DFT results

At the PBEsol level, wurtzite Al0.67Sc0.33N containing 2.08 at.% gadolinium relative to total cations (fully relaxed, single Al31Sc16GdN48 SQS) (remark: not checked against measurements) shows an a lattice parameter of 3.284 Å and a c of 4.982 Å.
According to PBE0-D3(BJ) on r²SCAN+rVV10 geometries, one Ne atom in amorphous SiC:H with a hydrogen content of 42 at.% (simulation cell Si40C44H60) (lowest-energy site in one cell, centered 2.13 Å from the nearest atom of the pristine glass, shortest contact Ne–H 2.15 Å) (remark: not checked against measurements; the glass is a bond-switching model) has an insertion energy (from the gas phase, negative when bound) of 0.07 eV.
At the r²SCAN+rVV10 level, the reaction SiH3(NiPr2) → SiH2(NiPr2)* + H* (SiH3(NiPr2) = (diisopropylamino)silane) at a full inhibitor layer of butanethiol (bound by BuSH → C4H9S* + ½ H2; 5.9 per nm²), less one molecule per cell, on bare Mo(110) (1.54 nm² cell) (remark: not checked against measurements; other bonds change too) shows an adsorbed-product state energy with respect to the isolated reactants of -0.74 eV.
According to r2SCAN, a Ga atom (bonded to 4 O and 1 H; to 4 O without the defect; 1.79 Å from the defect) at interstitial H (charge -1; as H on metal; nearest metals Zn at 1.6 Å, Ga at 1.8 Å, Ga at 2.7 Å, Ga at 3.4 Å and Ga at 3.4 Å) in amorphous In-Ga-Zn oxide (In:Ga:Zn = 1:4:1) (remark: such values missed their lab check; a learned potential made the glass; usually not the lowest form at this charge) has a ⁷¹Ga quadrupolar coupling constant C_Q of 9.7 MHz and an electric-field-gradient (EFG) asymmetry η of 0.60.
At the ωB97M-V//ωB97X-D3(BJ) level, the gas-phase dissociation VMe3⁻ → VMe2⁻ + CH3 (remark: not checked against measurements) shows a 0 K dissociation energy of 2.81 eV.
According to HISS, a silicon vacancy close to the Si(110)/SiO2 interface (4.7 Å into the Si from interface 1, Si coordination 4) (remark: one site in one model; one charge is only metastable; a nearby site is lower; a lower state of another sort isn't counted; the same calculation in HSE06 missed its lab check) has an E(+2/+1) − EV, with EV of Si of -0.12 eV.
According to LAK, HfV2H4 (I41/a, no. 88) (after r2SCAN structural relaxation) has a vF (Fermi-surface average) of 3.09 ×10⁵ m/s.
According to PBEsol, Al2O3 (R-3c, no. 167) (corundum structure, under hydrostatic tension) has a hydrostatic tensile stress at a mean linear strain of 0.8% of 5.52 GPa, a hydrostatic tensile stress at a mean linear strain of 2% of 12.8 GPa, a hydrostatic tensile stress at a mean linear strain of 4% of 22.5 GPa, a hydrostatic tensile stress at a mean linear strain of 6% of 29.7 GPa and a hydrostatic tensile stress at a mean linear strain of 8% of 35.0 GPa.
At the r²SCAN+rVV10 level, CdMe2 adsorbed on bare Cu(111) (coverage 1.14 per nm², reacted: split into CdCH3 (on Cu) and CH3 (on Cu), 1 Cd-C bond opened) (remark: this method missed its lab check; other products may be lower) shows a reactive adsorption energy from the gas (negative if exothermic) of -1.68 eV.
At the r²SCAN+rVV10 level, the reaction Ga(CH3)2* + H* → GaCH3* + CH4(g) (elimination from an adsorbed fragment; the group's CH3 leaves with the other site's H) at neighbouring atoms of two dimers in one row (Ge-Ga(CH3)2 and Ge-H) on otherwise H-covered Ge(001)-2×1 (2.56 nm² cell) (remark: not checked against measurements) shows an activation barrier of 1.58 eV and a backward barrier from the adsorbed products of 1.46 eV.
According to r²SCAN+rVV10, the etch step (*O)3SiBr + HF(g) → (*O)3SiF + HBr(g) (HF replacing Br) on α-cristobalite SiO2(101) surface with 4.9 single silanols/nm² (1.63 nm² supercell) (remark: charges from the smooth valence density) has a QTAIM charge of the reacting Si atom in the transition state of 3.15 e, a QTAIM charge of the reacting Br atom in the transition state of -0.60 e, a QTAIM charge of the reacting F atom in the transition state of -0.82 e and a QTAIM charge of the reacting H atom in the transition state of 0.69 e.
According to RPBE//rev-vdW-DF2, the loss of one Cl atom from adsorbed SiCl4 to the Ru(0001) surface, leaving SiCl3* and Cl* (remark: the reactant is unbound in this method, so this means little) has a forward barrier Ea,fwd, referenced to the adsorbed reactant of 0.39 eV.